Calculated properties

Task: estimate the HSE06 with spin-orbit coupling where it matters, at 300 K result for Ti2Ga2O7 [No. 14].
Answer: density-of-states mass of the electrons in HSE06 6.51 mₑ

Q: What does HSE06 with spin-orbit coupling where it matters, at 300 K give for Pr2Zr2O7 [Fd-3m] (remark: without spin-orbit coupling)?
A: The density-of-states mass of the electrons in HSE06 is 0.74 mₑ.

Q: What does HSE06 with spin-orbit coupling where it matters, at 300 K give for AgAlTe2 [I-42d] (carriers: electrons)?
A: The density-of-states mass of the electrons in HSE06 is 0.14 mₑ.

Q: What does HSE06 with spin-orbit coupling where it matters, at 300 K give for Hf2Er2O7 pyrochlore (remark: without spin-orbit coupling)?
A: The density-of-states mass of the electrons in HSE06 is 0.58 mₑ.